Calculated properties

p(2×2) asymmetric-dimer reconstruction of clean Si(100), C atom (bonded to N and 3 C; C-N 1.48 Å, C-C 1.52 to 1.53 Å) of intact adsorbed SiH2(NHtBu)2, θ = 0.42 nm⁻² by HSE06 ΔSCF on r²SCAN+rVV10 geometries (remark: not checked against measurements; at best metastable, as a reacted form is lower) → core-level C 1s binding-energy shift (relative to C bonded to N and 3 C in gaseous SiH2(NHtBu)2) -0.08 eV
hydroxylated monoclinic HfO2(001), with 7.6 bridging OH per nm², C atom (bonded to 2 O and C) of intact adsorbed acetic acid, coverage 0.95 per nm² by PBEsol ΔSCF on r²SCAN+rVV10 geometries (remark: not checked against measurements; at best metastable, as a reacted form is lower; less sure, as electrons probably drifted into a level that the hole pulls down) → core-level C 1s binding-energy shift (relative to C bonded to 2 O and C in gaseous AcOH) -0.78 eV
SiO2 on the (0001) and (000-1) surfaces of 4H-SiC, C atom (bonded to 1 B at 1.66 Å and 3 Si at 1.88 to 1.98 Å; bonded to the added B; 1.3 Å into the 4H-SiC from the interface at the Si face (0001) of 4H-SiC) at a Si dangling bond (backed by three C) with B in place of the Si (charge 0; 1.2 Å into the 4H-SiC from the interface at the Si face (0001) of 4H-SiC) in a stack by PBEsol ΔSCF on HSE06 geometries (remark: atoms' shifts narrowly missed their lab check; one small model of the interface) → core-level C 1s binding-energy shift (relative to the same atom without the defect) 0.29 eV, initial-state part of the C 1s shift (relative to the same atom without the defect) 0.36 eV, final-state (screening) part of the C 1s shift (relative to the same atom without the defect) -0.07 eV
hydroxylated hexagonal La2O3(0001) (10.0 OH/nm²), C atom (in C4H10AlO; bonded to 3 H and C; one of 2 alike) of the adsorbed product of the step O-H* + AlMe2(OiPr) → O-AlMe(OiPr)* + CH4, θ = 0.83 nm⁻² by HSE06 ΔSCF on r²SCAN+rVV10 geometries (remark: not checked against measurements; one of several forms of this termination; the surface is metastable, as it has a lower form; the product may have lower forms; a little less sure, as it converged slowly) → core-level C 1s binding-energy shift (relative to C bonded to 3 H and C in gaseous AlMe2(OiPr)) -1.28 eV
hydroxylated wurtzite ZnO(0001), with 5.6 bridging OH per nm², C atom (in C9H17N2Zr; bonded to H, 2 C and Zr; one of 5 alike) of the adsorbed product of the step O-H* + ZrCp(NMe2)3 → O-Zr(C5H5)(NMe2)2* + HNMe2, coverage 0.92 per nm² by PBEsol ΔSCF on r²SCAN+rVV10 geometries (remark: not checked against measurements; the slab has an unscreened polarization field; the product may have lower forms) → core-level C 1s binding-energy shift (relative to C bonded to H, 2 C and Zr in gaseous ZrCp(NMe2)3) -2.12 eV
amorphous SiO2 with 4.1 F per nm², C atom (bonded to 2 H and 2 C; C-C 1.52 to 1.53 Å) of intact adsorbed BuPO3H2, coverage 0.69 per nm² by HSE06 ΔSCF on r²SCAN+rVV10 geometries (remark: not checked against measurements; one small patch, and a learned potential made the glass; the surface is metastable, as it has a lower form) → core-level C 1s binding-energy shift (relative to C bonded to 2 H and 2 C in gaseous BuPO3H2, 1.52 and 1.53 Å from its heavy neighbours) 0.52 eV
bare rutile-phase TiO2 (110) substrate, C atom (in C3H9Si; bonded to 3 H and Si; C-Si 1.86 Å; one of 2 alike) of the adsorbed product of the step SiMe3(NMe2) → SiMe3* + NMe2*, θ = 0.87 nm⁻² by HSE06 ΔSCF on r²SCAN+rVV10 geometries (remark: not checked against measurements; the product may have lower forms) → core-level C 1s binding-energy shift (relative to C bonded to 3 H and Si in gaseous SiMe3(NMe2)) -0.13 eV
bare θ-TaN(0001), ending in Ta, C atom (in C4H12NSi; bonded to 3 H and N; one of 2 alike) of reacted SiMe3(NMe2) (split into C4H12NSi (on Ta), CH2 (on Ta) and H (on Ta)), θ = 1.12 nm⁻² by RPBE ΔSCF on r²SCAN+rVV10 geometries (remark: not checked against measurements; the surface is metastable, as it has a lower form; other products may be lower) → core-level C 1s binding-energy shift (relative to C bonded to 3 H and N in gaseous SiMe3(NMe2), after adding the adsorbate-free surface's work function) -0.56 eV
bare Cu(111), C atom (bonded to 3 H and C; one of 2 alike) of intact adsorbed acetylacetone (enol), coverage 1.14 per nm² by r²SCAN ΔSCF on r²SCAN+rVV10 geometries (remark: not checked against measurements) → core-level C 1s binding-energy shift (relative to C bonded to 3 H and C in gaseous Hacac, a mean over 2 such atoms, after adding the adsorbate-free surface's work function) -1.19 eV, initial-state part of the C 1s shift (relative to C bonded to 3 H and C in gaseous Hacac, a mean over 2 such atoms, after adding the adsorbate-free surface's work function) 0.97 eV, final-state (screening) part of the C 1s shift (relative to C bonded to 3 H and C in gaseous Hacac, a mean over 2 such atoms, after adding the adsorbate-free surface's work function) -2.16 eV
bare Ru(0001), C atom (in C5H4; bonded to H and 2 C, and to Ru of the surface; C-C 1.47 to 1.48 Å, C-surface Ru 2.10 Å; one of 2 alike) of the adsorbed product of the step C5H5* → C5H4* + H* (earlier: Cp is adsorbed alone), coverage 0.99 per nm² by PBEsol ΔSCF on r²SCAN+rVV10 geometries (remark: not checked against measurements; the product may have lower forms) → core-level C 1s binding-energy shift (relative to C bonded to H and 2 C in gaseous CpH, C-C 1.35 to 1.46 Å, after adding the adsorbate-free surface's work function) -1.45 eV
bare (0001) β-Si3N4, C atom (in C4H10AlO; bonded to H, O and 2 C) of the adsorbed product of the step AlMe2(OiPr) → AlMe(OiPr)* + Me*, θ = 0.67 nm⁻² by PBEsol ΔSCF on r²SCAN+rVV10 geometries (remark: not checked against measurements; the surface is metastable, as it has a lower form; the product may have lower forms) → core-level C 1s binding-energy shift (relative to C bonded to H, O and 2 C in gaseous AlMe2(OiPr)) 0.58 eV
clean Ir(111) surface, C atom (in C6H18N3Ti; bonded to 3 H and N; one of 6 alike) of the adsorbed product of the step Ti(NMe2)4 → Ti(NMe2)3* + NMe2*, θ = 0.98 nm⁻² by r²SCAN ΔSCF on r²SCAN+rVV10 geometries (remark: not checked against measurements; the product may have lower forms) → core-level C 1s binding-energy shift (relative to C bonded to 3 H and N in gaseous Ti(NMe2)4, a mean over 8 such atoms, after adding the adsorbate-free surface's work function) 0.03 eV, initial-state part of the C 1s shift (relative to C bonded to 3 H and N in gaseous Ti(NMe2)4, a mean over 8 such atoms, after adding the adsorbate-free surface's work function) 2.23 eV, final-state (screening) part of the C 1s shift (relative to C bonded to 3 H and N in gaseous Ti(NMe2)4, a mean over 8 such atoms, after adding the adsorbate-free surface's work function) -2.20 eV